First-principles data

Calculations on monoclinic CaBi4O9 in P2/c with r2SCAN (remark: no self-trapped carrier was found) yield an energy gain upon hole self-trapping of 0.00 eV.